rhombohedral In1 P1 S1 Zn1 (space group R3m) was studied in DFT-r2SCAN (remark: signs depend on the cell's orientation), where its piezoelectric coefficient e15 equals 0.01 C/m², its piezoelectric coefficient e22 equals 0.05 C/m², its piezoelectric coefficient e31 equals 0.07 C/m² and its piezoelectric coefficient e33 equals 0.11 C/m².

gamma-manganese tetraphosphide was studied in DFT-r2SCAN (remark: signs depend on the cell's orientation), where its piezoelectric coefficient e11 equals -0.07 C/m², its piezoelectric coefficient e12 equals 0.01 C/m², its piezoelectric coefficient e13 equals -0.03 C/m², its piezoelectric coefficient e15 equals 0.00 C/m², its piezoelectric coefficient e24 equals 0.02 C/m² and its piezoelectric coefficient e26 equals 0.03 C/m².